tetragonal SrTiO3 (I4/mcm), Re on Ti's site, charge +2, spin 1/2, about C1 symmetry, nucleus: Sr with 12 O at 2.64 to 2.94 Å, 3.43 Å from the atom with the most spin by r2SCAN on HSE06 geometries (remark: some of the distortion may be the host's own; the isotropic part lacks core polarization) => isotropic hyperfine interaction constant A_iso for ⁸⁷Sr -0.87 MHz, axial part (A∥ − A_iso)/2 of the ⁸⁷Sr hyperfine interaction -0.12 MHz